DFT results

Within r2SCAN+rVV10, Rh(111) on WO3(010) (monoclinic tungsten trioxide structure) is found to have a metal–substrate distance of 1.86 Å.

Sb(0001) on top of LaScO₃(100) was studied in r2SCAN+rVV10, where its metal–substrate distance equals 2.59 Å.

Within r2SCAN+rVV10, K(110) on top of Si-terminated La₂SiO₅(010) is found to have a metal–substrate distance of 1.63 Å.

Mg(0001) on Hf-ended SrHfO3(010) (orthorhombic perovskite structure) was studied in r2SCAN+rVV10, where its metal–substrate distance equals 1.95 Å.

Within r2SCAN+rVV10, In(101) on top of CeO₂(111) is found to have a metal–substrate distance of 2.37 Å.

Au(111) on top of Hf-terminated SrHfO₃(101) was studied in r2SCAN+rVV10, where its metal–substrate distance equals 2.31 Å.

Within r2SCAN+rVV10, Tl(0001) on SiO2(110) (rutile structure) is found to have a metal–substrate distance of 2.38 Å.

Within r2SCAN+rVV10, Ni(001) on top of anatase-type TiO₂(101) is found to have a metal–substrate distance of 1.52 Å.

Ta(110) on KCl(001) (rock salt structure) was studied in r2SCAN+rVV10, where its metal–substrate distance equals 2.94 Å.

Within r2SCAN+rVV10, Rh(001) on Zr-ended CaZrO3(010) (orthorhombic perovskite structure) is found to have a metal–substrate distance of 2.04 Å.

Zn(0001) on top of MgWO₄(1̄11) was studied in r2SCAN+rVV10, where its metal–substrate distance equals 2.36 Å.

Within r2SCAN+rVV10, Pt₃Sn(111) on top of HfSiO₄(100) is found to have a metal–substrate distance of 2.03 Å.

CuAu(101) on MgO(001) (rock salt structure) was studied in r2SCAN+rVV10, where its metal–substrate distance equals 2.75 Å.

Within r2SCAN+rVV10, In(101) on top of SrHfO₃(001) is found to have a metal–substrate distance of 2.35 Å.

Within r2SCAN+rVV10, Nb(110) on top of tetragonal zirconia-type ZrO₂(001) is found to have a metal–substrate distance of 1.40 Å.

Within r2SCAN+rVV10, CuPd(110) on top of Hf-terminated SrHfO₃(010) is found to have a metal–substrate distance of 2.09 Å.

Within r2SCAN+rVV10, Rh(001) on top of anatase-type TiO₂(001) is found to have a metal–substrate distance of 1.71 Å.

Within r2SCAN+rVV10, V(110) on top of YF₃(010) is found to have a metal–substrate distance of 2.14 Å.

Within r2SCAN+rVV10, Sr(111) on top of Li₂O(111) is found to have a metal–substrate distance of 3.06 Å.

Within r2SCAN+rVV10, Pt₃Sn(111) on top of Li₂CO₃(001) is found to have a metal–substrate distance of 2.59 Å.

Within r2SCAN+rVV10, Sb(0001) on top of Li₂CO₃(001) is found to have a metal–substrate distance of 3.19 Å.

Within r2SCAN+rVV10, Pd(111) on HfO2(210) (polar orthorhombic hafnia structure) is found to have a metal–substrate distance of 1.91 Å.

K(110) on top of rock salt-type TaN(110) was studied in r2SCAN+rVV10, where its metal–substrate distance equals 2.11 Å.

Co(0001) on top of polar orthorhombic hafnia-type ZrO₂(210) was studied in r2SCAN+rVV10, where its metal–substrate distance equals 1.66 Å.

Within r2SCAN+rVV10, Sn(100) on top of ZrSiO₄(100) is found to have a metal–substrate distance of 2.17 Å.

Within r2SCAN+rVV10, Sn(100) on top of SrO(001) is found to have a metal–substrate distance of 2.96 Å.